{"compound": "Al2 Ge1 Mg1 N4", "space_group": "I-42m", "method": "r²SCAN, without spin-orbit coupling, over all directions", "average electron effective mass [m₀]": 0.34}
{"compound": "Bi1 O3 Sr1", "space_group": "R3", "method": "r²SCAN, without spin-orbit coupling, over all directions", "average electron effective mass [m₀]": 3.69}
{"compound": "In1 N1 O1 Zn1", "space_group": "Pca21", "method": "HSE06 with spin-orbit coupling where it matters, over all directions", "average electron effective mass [m₀]": 0.15}
{"compound": "zinc-blende cadmium(II) telluride", "space_group": "F-43m", "lab value": "electron mass 0.096 m_e (298 K, density-of-states)", "method": "r²SCAN, without spin-orbit coupling, over all directions", "average electron effective mass [m₀]": 0.10}
{"compound": "InGeTe3", "space_group": "P-31m", "method": "HSE06 with spin-orbit coupling where it matters, over all directions", "average electron effective mass [m₀]": 0.25}
{"compound": "In3 O6 Sc1", "space_group": "R3", "method": "r²SCAN+rVV10, without spin-orbit coupling, over all directions", "average electron effective mass [m₀]": 0.30}
{"compound": "O1 Sb2 Se2", "space_group": "C2/m", "method": "HSE06 with spin-orbit coupling where it matters", "average electron effective mass [m₀]": 0.33}
{"compound": "Ca1 Mo1 N3", "space_group": "C2/m", "method": "r²SCAN, without spin-orbit coupling, over all directions", "average electron effective mass [m₀]": 2.78}
{"compound": "ordered ZnTe0.875S0.125", "space_group": "F-43m", "method": "r²SCAN", "average electron effective mass [m₀]": 0.17}
{"compound": "calcium pyrovanadate", "space_group": "P-1", "method": "r²SCAN, without spin-orbit coupling, over all directions", "remark": "or more", "average electron effective mass [m₀]": 50.00}
{"compound": "barium yttrium oxide", "space_group": "Pnma", "method": "r²SCAN+rVV10, without spin-orbit coupling, over all directions", "average electron effective mass [m₀]": 0.67}
{"compound": "Ag2 Cl6 Tc1", "space_group": "R-3", "method": "HSE06 with spin-orbit coupling where it matters", "remark": "without spin-orbit coupling", "average electron effective mass [m₀]": 3.03}
{"compound": "Mg1 Se3 Zn2", "space_group": "Cc", "method": "HSE06 with spin-orbit coupling where it matters, over all directions", "average electron effective mass [m₀]": 0.17}
{"compound": "YWN3", "space_group": "C2/c", "method": "r²SCAN, without spin-orbit coupling, over all directions", "average electron effective mass [m₀]": 1.83}
{"compound": "zinc-blende gallium monophosphide", "lab value": "electron mass 0.334 m_e (n-type, cyclotron mass, B along [110], pulsed-field cyclotron resonance)", "method": "r²SCAN, without spin-orbit coupling, over all directions", "average electron effective mass [m₀]": 0.34}
{"compound": "BaY2MgO5", "space_group": "Pnma", "system": "carriers: electrons", "method": "HSE06 with spin-orbit coupling where it matters, over all directions", "average electron effective mass [m₀]": 1.19}
{"compound": "Ga5 O12 Sc3", "space_group": "Ia-3d", "method": "r²SCAN, without spin-orbit coupling, over all directions", "average electron effective mass [m₀]": 0.89}
{"compound": "P2 S6 Sn1 Tl2", "space_group": "P-3m1", "method": "HSE06 with spin-orbit coupling where it matters", "average electron effective mass [m₀]": 0.30}
{"compound": "Lu3 O12 Sb5", "space_group": "I-43m", "method": "r²SCAN, without spin-orbit coupling, over all directions", "average electron effective mass [m₀]": 2.91}
{"compound": "Cu2BeGeTe4", "space_group": "I-4", "method": "HSE06 with spin-orbit coupling where it matters, over all directions", "average electron effective mass [m₀]": 0.25}
{"compound": "Ca1 N2 Zr1", "space_group": "R-3m", "method": "r²SCAN, without spin-orbit coupling, over all directions", "average electron effective mass [m₀]": 0.32}
{"compound": "F1 Li4 O4 V1", "space_group": "Cc", "method": "HSE06 with spin-orbit coupling where it matters, over all directions", "average electron effective mass [m₀]": 10.36}
{"compound": "Ag2 Ge1 S4 Zn1", "space_group": "Pc", "system": "carriers: electrons", "method": "HSE06 with spin-orbit coupling where it matters, over all directions", "average electron effective mass [m₀]": 0.22}
{"compound": "scandium carbodiimide", "space_group": "R-3c", "method": "r²SCAN, over all directions", "average electron effective mass [m₀]": 2.12}